Computed values

According to r²SCAN, NaLiSc2O4 (R-3m) has a highest vibration at Γ, without the longitudinal shift of 640 cm⁻¹, a strongest Raman line between 120 and 400 cm⁻¹ of 393 cm⁻¹, a scattering efficiency of the strongest Raman line between 120 and 400 cm⁻¹ of 134.1 10⁻⁹ per cm and steradian, a scattering efficiency of all the Raman lines between 120 and 400 cm⁻¹, longitudinal ones aside of 136.3 10⁻⁹ per cm and steradian and a share of the strongest Raman line between 120 and 400 cm⁻¹ in the spectrum's area of 70 %. According to r2SCAN+rVV10 with independent particles and HSE06's gap, CaAuCl3 (P2/m) (gap: HSE06, wavelength: 589, thickness: 500) has a spread of the onset of absorption between polarisations of 0.27 eV, an absorption coefficient at 589 nm of 0.00 per μm, an electronic permittivity by independent particles of 3.15 and a Abbe number of 35.5.